compound & system & method & remark & infrared intensity per cell, sum of the two in-plane polarizations [km/mol] \\
\hline
α-cristobalite SiO2(101) with 4.9 single silanols per nm² & band of the bend of OH bonded to Hf (mixed with the motion of the slab's own bonds; torsion of OH bonded to Si; one mode per cell) at the reacting site before the step Hf-O-H* + ZnEt2 → Hf-O-ZnEt* + C2H6 (earlier: HfCl4 binds at O-H and loses Cl as HCl, then H2O replaces the grafted group's Cl with OH, releasing HCl (three times)), 1.6 nm² cell & DFT (PBEsol) & not checked against measurements; less sure, as it couples to atoms that were held; rough, from few k-points & 210 \\